| compound | symmetry | functional | remark | result |
|---|---|---|---|---|
| tetragonal Li1 Np1 Sb2 | P4/nmm | PBEsol | - | ΔE(f → empty bands) in the Hubbard-I limit 1.3 eV |
| rutile IrO$_{2}$ (101) on a tetragonal Ag$_{4}$SiO$_{4}$ (110) substrate | - | r²SCAN+rVV10 with HSE06 band edges | this method failed a lab check: a barrier's change between two metals on one substrate | Schottky barrier height for electrons 0.476 eV; Schottky barrier height for holes 1.32 eV |